First-principles data

1. 3C-SiC (F-43m, #216), boron dopant on a carbon site, spin-polarized, total moment 1 μB at charge state 0 and 0 μB at charge state -1: HISS + one-dimensional multiphonon theory with HSE06 coupling (remark: from an extrapolated curve; near or past the s-wave limit, so it only shows fast capture; such values missed their lab check badly, and real capture can be far faster) hole capture cross section by direct multiphonon emission at 300 K for the defect in charge state -1 5.3e-14 cm²